When trigonal TiReTc in P$\bar{3}$m1 is calculated with DFT (r2SCAN), the average volume per atom is 14.7 Å³ per atom.

We ran DFT (r2SCAN) on orthorhombic BiScO$_4$ in Cmmm and found that its net magnetic moment μ is 0.00 μ_B/atom.

We ran DFT (PBEsol) on rhombohedral lanthanum oxide fluoride in R$\bar{3}$m (window: 120 400) and found that its wavenumber of the most intense Raman band in the 120–400 cm⁻¹ region is 374 cm-1, its absolute Raman efficiency of the dominant line in the 120–400 cm⁻¹ window is 267.9 10⁻⁹ per cm and steradian, its total Raman scattering efficiency in the 120–400 cm⁻¹ range (excluding LO modes) is 436.7 10⁻⁹ per cm and steradian, its area of the most intense Raman band in the 120–400 cm⁻¹ range as a percentage of the full-spectrum area is 52 % and its ω$_{max}$(Γ) without LO-TO splitting is 453 cm-1.

We ran RPBE against the same mixture on Ho2CrO6 in C2/c (compare: mixture) and found that its RPBE energy relative to the mixture of competing phases is 54 meV atom⁻¹.